DFT results

| crystal | space group | method | remark | formation energy from the elements [eV atom⁻¹] |
|---|---|---|---|---|
| BaCaZnSe3 | Cmcm | rev-vdW-DF2 | doubtful: it includes the strain energy of another functional's geometry | -1.64 |
| NaH₂I | Pmmn, No. 59 | DFT-PBEsol | - | -0.69 |
| Cd3Zr | P4/mmm | rSCAN | - | -0.11 |
| CaTiGa | P4/nmm, No. 129 | DFT-HSE06 | - | -0.27 |
| FeAuF₆ | R-3, No. 148 | DFT-HSE06 | - | -1.75 |
| Cs₂PdSe₂ | Immm, No. 71 | mBEEF | - | -1.02 |
| V₂CGe | R3m, No. 160 | RPA@r2SCAN | - | -0.49 |
| Pb₃HgSnTe₅ | R3m, No. 160 | DFT-HSE06 | doubtful: it includes the strain energy of another functional's geometry | -0.33 |
| Cs₂Au₂Te₅Se | C2, No. 5 | DFT-r2SCAN | - | -0.53 |
| Ba3OS2 | P-3m1 | DFT-PBEsol | - | -2.24 |
| Au3In2GaO6 | C2/m | SevenNet-l3i5 (machine-learned potential) | - | -1.04 |
| MgScRu | P-62m, No. 189 | DFT-PBEsol | - | -0.17 |
| Nb₂MoPd | P4/mmm, No. 123 | PET-MAD-S 1.6 (machine-learned potential) | - | -0.20 |
| In₃Ga₂Al₂P₇ | R3m, No. 160 | rVV10 | doubtful: it includes the strain energy of another functional's geometry | -0.36 |
| NaCd₂GaSe₄ | I-42m, No. 121 | PET-MAD-S 1.6 (machine-learned potential) | - | -0.88 |
| CaRhP | I4₁md, No. 109 | r2SCAN+rVV10 | - | -1.11 |